{"formula": "hexagonal LiZn3", "sg": "P63/mmc, hexagonal", "xc": "optB86b-vdW", "density of states within about 0.4 eV of the Fermi energy [states/eV per atom]": 0.247}
{"formula": "cubic BaSrZrNbO6", "sg": "F-43m, cubic", "case": "neutral barium monovacancy, supercell size: 40 atoms", "xc": "PBEsol", "remark": "doubtful", "density of states within about 0.4 eV of the Fermi energy [states/eV per atom]": 0.154}
{"formula": "R8 germanium", "case": "indium substitutional (site 2 of 2), substitution level 1/32", "xc": "rev-vdW-DF2", "density of states within about 0.4 eV of the Fermi energy [states/eV per atom]": 0.198}
{"formula": "alpha-diplatinum silicide", "case": "bismuth on the silicon site, substitution level 1/8", "xc": "revTPSS", "density of states within about 0.4 eV of the Fermi energy [states/eV per atom]": 0.249}